Simulation summary

compound, system, functional, remark, energy relative to AbA BaC stacking [meV per unit cell], interlayer spacing between the facing atomic planes [Å]
bilayer of PtSSe (Se-Pt-S from the bottom) on H-MoTe2 in AbA AcB stacking, "anion positions in capital letters, lowest plane first, strained to remove the lattice mismatch", rev-vdW-DF2, not checked against measurements; sensitive to the choice of valence shells, 87.03, 3.923